AlN, Ag<sub>Al</sub>, charge state +1, 3 unpaired electrons, free-carrier scattering neglected, defect concentration 1 × 10²⁰ cm⁻³ by PBEsol (partly with r2SCAN force constants) + T-matrix and Boltzmann transport (remark: the same calculation in r2SCAN missed its lab check on dopants that give free carriers; leaves out scattering by the defect's spin or reorientation; from a small supercell, whose images affect the defect strongly) -> mean rate of pure mass-difference scattering of phonons by defects at 2 THz 1.7 ns⁻¹, mean rate of pure mass-difference scattering of phonons by defects at 3 THz 15 ns⁻¹, mean rate of pure mass-difference scattering of phonons by defects at 4 THz 130 ns⁻¹, mean rate of pure mass-difference scattering of phonons by defects at 6 THz 120 ns⁻¹, mean rate of pure mass-difference scattering of phonons by defects at 8 THz 65 ns⁻¹, mean rate of pure mass-difference scattering of phonons by defects at 12 THz 63 ns⁻¹